Simulation summary

Task: estimate the HSE06 result for a Li_Hf center in m-hafnium oxide (overall spin moment 3 μB when the defect charge is +2, 2 μB when it is +1) (remark: the same atoms are lower as another defect; the spin is unsure; such values missed their lab check).
Answer: accepting-mode phonon energy ħΩ for charge state +2, along the +2/+1 configuration coordinate 25 meV, Franck–Condon relaxation energy in charge state +1 after a vertical transition from charge state +2 1.25 eV, SHR in charge state +1, from the geometry of charge state +2 37, accepting-mode phonon energy ħΩ for charge state +1, along the +2/+1 configuration coordinate 29 meV and emission FWHM at 0 K for electron capture in charge state +2 0.54 eV

Q: What does r2SCAN give for a V_O center in low quartz (silica) (spin-polarized, total moment 1 μB at charge state +1 and 0 μB at charge state 0, not the lowest-energy structure but a metastable one at charge state +1) (remark: one charge is never the lowest (negative U); such values missed their lab check)?
A: The accepting-mode phonon energy ħΩ for charge state +1, along the +1/0 configuration coordinate is 34 meV, the Franck–Condon relaxation energy in charge state 0 after a vertical transition from charge state +1 is 2.23 eV, the SHR in charge state 0, from the geometry of charge state +1 is 39, the accepting-mode phonon energy ħΩ for charge state 0, along the +1/0 configuration coordinate is 52 meV and the emission FWHM at 0 K for electron capture in charge state +1 is 0.80 eV.

Q: What does HSE06 give for a Li_Zn center in IGZO in P2/m (ordered-cation model, N↑ − N↓ equivalent to 1 μB at q = 0 and 0 μB at q = -1) (remark: such values missed their lab check)?
A: The accepting-mode phonon energy ħΩ for charge state 0, along the 0/-1 configuration coordinate is 24 meV, the Franck–Condon relaxation energy in charge state -1 after a vertical transition from charge state 0 is 1.39 eV, the SHR in charge state -1, from the geometry of charge state 0 is 42, the accepting-mode phonon energy ħΩ for charge state -1, along the 0/-1 configuration coordinate is 29 meV and the emission FWHM at 0 K for electron capture in charge state 0 is 0.46 eV.